DFT results

At the r²SCAN level, Na2InAlSe4 [I-42m] shows a r2SCAN electronic dielectric constant of 5.53.

According to r²SCAN+rVV10, SnSrSe2 [P4/mmm, tetragonal] has an E_form of -1.41 eV per atom.